When Cs₂PdBr₆ (space group #139) is calculated with hybrid DFT (HSE06), the theoretical electronic band gap is 1.20 eV. When Cs2PdBr6 (vacancy-ordered perovskite, Fm-3m) is measured, the band gap is 1.6 eV (direct).